PBEsol gives HgSn2Se3 (I4/mmm) a C33 of 86.28 GPa, a C44 of 9.59 GPa, a polycrystalline Poisson's ratio ν (Hill average) of 0.363, an isotropic aggregate VP of 3.343 km s⁻¹, a transverse acoustic velocity vT in polycrystalline form of 1.552 km s⁻¹ and a θD from the mean sound velocity of 177.8 K.

PBEsol gives ordered W0.5Mo0.5O3 (P4/mmm) a C33 of 612.5 GPa, a C44 of 66.33 GPa, a polycrystalline Poisson's ratio ν (Hill average) of 0.276, an isotropic aggregate VP of 8.406 km s⁻¹, a transverse acoustic velocity vT in polycrystalline form of 4.676 km s⁻¹ and a θD from the mean sound velocity of 647.7 K.

HSE06 gives HfRh4Cu2Si (P4/mmm) a C33 of 281.0 GPa, a C44 of 107.4 GPa, a polycrystalline Poisson's ratio ν (Hill average) of 0.333, an isotropic aggregate VP of 5.386 km s⁻¹, a transverse acoustic velocity vT in polycrystalline form of 2.696 km s⁻¹ and a θD from the mean sound velocity of 377.4 K.

PBEsol predicts that Y3PSb2 (P-3m1) has a C33 of 113.2 GPa, a C44 of 63.74 GPa, a polycrystalline Poisson's ratio ν (Hill average) of 0.258, an isotropic aggregate VP of 4.765 km s⁻¹, a transverse acoustic velocity vT in polycrystalline form of 2.720 km s⁻¹ and a θD from the mean sound velocity of 303.0 K.

r2SCAN gives Sc3Ag2Cu (P-3m1) a C33 of 153.3 GPa, a C44 of 31.73 GPa, a polycrystalline Poisson's ratio ν (Hill average) of 0.331, an isotropic aggregate VP of 4.762 km s⁻¹, a transverse acoustic velocity vT in polycrystalline form of 2.392 km s⁻¹ and a θD from the mean sound velocity of 299.4 K.

PBEsol gives ordered NaZnAs0.5P0.5 (P-4m2) a C33 of 102.3 GPa, a C44 of 8.56 GPa, a polycrystalline Poisson's ratio ν (Hill average) of 0.350, an isotropic aggregate VP of 4.308 km s⁻¹, a transverse acoustic velocity vT in polycrystalline form of 2.069 km s⁻¹ and a θD from the mean sound velocity of 258.0 K.

PBEsol predicts that MgPd5Zn2 (I4/mmm) has a C33 of 181.6 GPa, a C44 of 96.21 GPa, a polycrystalline Poisson's ratio ν (Hill average) of 0.336, an isotropic aggregate VP of 4.852 km s⁻¹, a transverse acoustic velocity vT in polycrystalline form of 2.411 km s⁻¹ and a θD from the mean sound velocity of 331.7 K.

PBEsol gives Zr6MnSn2 (P-62m) a C33 of 135.6 GPa, a C44 of 59.85 GPa, a polycrystalline Poisson's ratio ν (Hill average) of 0.334, an isotropic aggregate VP of 4.799 km s⁻¹, a transverse acoustic velocity vT in polycrystalline form of 2.398 km s⁻¹ and a θD from the mean sound velocity of 291.4 K.

rVV10 gives Ag2IrCl6 (R-3) a C33 of 29.81 GPa, a C44 of 9.31 GPa and a polycrystalline Poisson's ratio ν (Hill average) of 0.331.

r2SCAN gives NaLaTl2I6 (R3) a C33 of 14.90 GPa, a C44 of 5.35 GPa, a polycrystalline Poisson's ratio ν (Hill average) of 0.368, an isotropic aggregate VP of 1.973 km s⁻¹, a transverse acoustic velocity vT in polycrystalline form of 0.901 km s⁻¹ and a θD from the mean sound velocity of 84.58 K.

HSE06 predicts that Ce2ZnNiN (P4/mmm) has a C33 of 160.7 GPa, a C44 of 44.07 GPa, a polycrystalline Poisson's ratio ν (Hill average) of 0.308, an isotropic aggregate VP of 4.726 km s⁻¹, a transverse acoustic velocity vT in polycrystalline form of 2.489 km s⁻¹ and a θD from the mean sound velocity of 316.8 K.

PBEsol predicts that strontium tungsten oxide (I41/amd) has a C33 of 145.3 GPa, a C44 of 20.71 GPa, a polycrystalline Poisson's ratio ν (Hill average) of 0.351, an isotropic aggregate VP of 4.181 km s⁻¹, a transverse acoustic velocity vT in polycrystalline form of 2.003 km s⁻¹ and a θD from the mean sound velocity of 261.9 K.

PBEsol gives KZnInCl6 (P312) a C33 of 17.89 GPa, a C44 of 7.87 GPa, a polycrystalline Poisson's ratio ν (Hill average) of 0.315, an isotropic aggregate VP of 3.251 km s⁻¹, a transverse acoustic velocity vT in polycrystalline form of 1.691 km s⁻¹ and a θD from the mean sound velocity of 187.1 K.

r2SCAN predicts that Ag6Co (R-3) has a C33 of 172.1 GPa, a C44 of 27.17 GPa, a largest atomic spin magnetic moment of 2.060 μ_B, a polycrystalline Poisson's ratio ν (Hill average) of 0.369, an isotropic aggregate VP of 3.850 km s⁻¹ and a transverse acoustic velocity vT in polycrystalline form of 1.756 km s⁻¹.

PBEsol predicts that Cu3Tl2SeS (R3m) has a C33 of 65.46 GPa, a C44 of 19.84 GPa, a polycrystalline Poisson's ratio ν (Hill average) of 0.292, an isotropic aggregate VP of 2.700 km s⁻¹, a transverse acoustic velocity vT in polycrystalline form of 1.465 km s⁻¹ and a θD from the mean sound velocity of 180.3 K.

PBEsol gives MgZn2S3 (P-3m1) a C33 of 167.8 GPa, a C44 of 48.21 GPa, a polycrystalline Poisson's ratio ν (Hill average) of 0.265, an isotropic aggregate VP of 6.134 km s⁻¹, a transverse acoustic velocity vT in polycrystalline form of 3.467 km s⁻¹ and a θD from the mean sound velocity of 452.4 K.

GAM predicts that KIrTe2 (P-3m1) has a C33 of 51.28 GPa, a C44 of 18.28 GPa, a polycrystalline Poisson's ratio ν (Hill average) of 0.255, an isotropic aggregate VP of 3.264 km s⁻¹, a transverse acoustic velocity vT in polycrystalline form of 1.871 km s⁻¹ and a θD from the mean sound velocity of 200.0 K.

r2SCAN predicts that LaB2C (R-3m) has a C33 of 247.6 GPa, a C44 of 80.27 GPa, a polycrystalline Poisson's ratio ν (Hill average) of 0.206, an isotropic aggregate VP of 7.133 km s⁻¹, a transverse acoustic velocity vT in polycrystalline form of 4.341 km s⁻¹ and a θD from the mean sound velocity of 607.8 K.

HSE06 gives SrPbMgH6 (P3m1) (using the BaSrMgH6 cell parameters) a C33 of 40.16 GPa, a C44 of 9.90 GPa, a polycrystalline Poisson's ratio ν (Hill average) of 0.204, an isotropic aggregate VP of 3.028 km s⁻¹, a transverse acoustic velocity vT in polycrystalline form of 1.846 km s⁻¹ and a θD from the mean sound velocity of 257.7 K.

r2SCAN gives Rb3NbO8 (I-42m) a C33 of 49.08 GPa, a C44 of 10.91 GPa, a polycrystalline Poisson's ratio ν (Hill average) of 0.302, an isotropic aggregate VP of 3.733 km s⁻¹, a transverse acoustic velocity vT in polycrystalline form of 1.989 km s⁻¹ and a θD from the mean sound velocity of 258.6 K.

r2SCAN predicts that K2Ca2SbBi (P4mm) has a C33 of 31.75 GPa, a C44 of 6.61 GPa, a polycrystalline Poisson's ratio ν (Hill average) of 0.281, an isotropic aggregate VP of 3.092 km s⁻¹, a transverse acoustic velocity vT in polycrystalline form of 1.708 km s⁻¹ and a θD from the mean sound velocity of 165.6 K.

r2SCAN gives IrRh4 (I4/m) a C33 of 483.0 GPa, a C44 of 213.6 GPa, a polycrystalline Poisson's ratio ν (Hill average) of 0.253, an isotropic aggregate VP of 6.092 km s⁻¹, a transverse acoustic velocity vT in polycrystalline form of 3.501 km s⁻¹ and a θD from the mean sound velocity of 482.6 K.

r2SCAN gives Sc4AuAg2In (R-3m) a C33 of 170.1 GPa, a C44 of 30.46 GPa, a polycrystalline Poisson's ratio ν (Hill average) of 0.330, an isotropic aggregate VP of 4.375 km s⁻¹, a transverse acoustic velocity vT in polycrystalline form of 2.201 km s⁻¹ and a θD from the mean sound velocity of 269.1 K.

rev-vdW-DF2 predicts that YPt3Ge (P4mm) has a C33 of 201.1 GPa, a C44 of 29.40 GPa, a polycrystalline Poisson's ratio ν (Hill average) of 0.332, an isotropic aggregate VP of 3.825 km s⁻¹, a transverse acoustic velocity vT in polycrystalline form of 1.919 km s⁻¹ and a θD from the mean sound velocity of 240.2 K.

r2SCAN gives TaPt6Pb (P4/mmm) a C33 of 271.0 GPa, a C44 of 25.52 GPa, a polycrystalline Poisson's ratio ν (Hill average) of 0.393, an isotropic aggregate VP of 3.735 km s⁻¹, a transverse acoustic velocity vT in polycrystalline form of 1.565 km s⁻¹ and a θD from the mean sound velocity of 207.1 K.

PBEsol gives ordered Hf0.2Zr0.8Zn (P4/mmm) a C33 of 155.5 GPa, a C44 of 79.84 GPa, a polycrystalline Poisson's ratio ν (Hill average) of 0.313, an isotropic aggregate VP of 4.812 km s⁻¹, a transverse acoustic velocity vT in polycrystalline form of 2.509 km s⁻¹ and a θD from the mean sound velocity of 320.5 K.

HSE06 predicts that GaAsS4 (I-4) (on the lattice of InAsS4) has a C33 of 34.45 GPa, a C44 of 17.83 GPa, a polycrystalline Poisson's ratio ν (Hill average) of 0.150, an isotropic aggregate VP of 3.331 km s⁻¹, a transverse acoustic velocity vT in polycrystalline form of 2.138 km s⁻¹ and a θD from the mean sound velocity of 232.8 K.

HSE06 predicts that Mg3Cu4Ga (I4/mmm) has a C33 of 99.67 GPa, a C44 of 62.75 GPa, a polycrystalline Poisson's ratio ν (Hill average) of 0.248, an isotropic aggregate VP of 5.028 km s⁻¹, a transverse acoustic velocity vT in polycrystalline form of 2.909 km s⁻¹ and a θD from the mean sound velocity of 390.3 K.

B1WC gives Ba2CN2H2 (P-3m1) a C33 of 72.42 GPa, a C44 of 5.43 GPa, a polycrystalline Poisson's ratio ν (Hill average) of 0.374, an isotropic aggregate VP of 3.913 km s⁻¹, a transverse acoustic velocity vT in polycrystalline form of 1.753 km s⁻¹ and a θD from the mean sound velocity of 217.3 K.

PBEsol gives SrPdAs (P-6m2) a C33 of 82.03 GPa, a C44 of 29.38 GPa, a polycrystalline Poisson's ratio ν (Hill average) of 0.304, an isotropic aggregate VP of 4.236 km s⁻¹, a transverse acoustic velocity vT in polycrystalline form of 2.249 km s⁻¹ and a θD from the mean sound velocity of 262.7 K.

PBEsol predicts that Sc4PtNi2Ga (R-3m) has a C33 of 190.0 GPa, a C44 of 40.29 GPa, a polycrystalline Poisson's ratio ν (Hill average) of 0.330, an isotropic aggregate VP of 5.032 km s⁻¹, a transverse acoustic velocity vT in polycrystalline form of 2.537 km s⁻¹ and a θD from the mean sound velocity of 332.1 K.

r2SCAN predicts that KBiSTe (R3m) has a C33 of 50.30 GPa, a C44 of 21.03 GPa, a polycrystalline Poisson's ratio ν (Hill average) of 0.259, an isotropic aggregate VP of 3.350 km s⁻¹, a transverse acoustic velocity vT in polycrystalline form of 1.912 km s⁻¹ and a θD from the mean sound velocity of 199.3 K.